YTaAl [P4/nmm], (100) surface, 8.1 Å film by DFT-r2SCAN → density of states within about 0.2 eV of the Fermi energy 0.974 states/eV per atom
L12 TiRh₃, (1 1 1) slab, t_film = 13.2 Å by DFT-r2SCAN → density of states within about 0.2 eV of the Fermi energy 0.951 states/eV per atom
Ru₂RhAl₃ [P3̄m1, #164] by DFT-r2SCAN → density of states within about 0.2 eV of the Fermi energy 0.485 states/eV per atom
Co₂Pt [I4/mmm, #139], (1 1 0) slab, t_film = 3.7 Å by DFT-PBEsol → density of states within about 0.2 eV of the Fermi energy 1.356 states/eV per atom, spin polarization near EF -71.25 %, largest atomic spin magnetic moment 1.966 μB
Sc₅Bi [Cmmm, #65], (0 1 0) slab, t_film = 13.9 Å by DFT-r2SCAN → density of states within about 0.2 eV of the Fermi energy 1.976 states/eV per atom
Ru₂NiAl₂ [I4mm, #107] by optB86b-vdW → density of states within about 0.2 eV of the Fermi energy 1.094 states/eV per atom
ScVB₄, film, in (112̄0) orientation,, thickness ≈ 8 Å, Ti substituted for the outermost Sc by DFT-PBEsol → density of states within about 0.2 eV of the Fermi energy 0.541 states/eV per atom
Ba₂LaAg₆, film, in (101̄0) orientation,, film thickness ca. 7 Å, Miller–Bravais indices {11-20} in the underlying hexagonal lattice by DFT-r2SCAN (remark: doubtful) → density of states within about 0.2 eV of the Fermi energy 0.677 states/eV per atom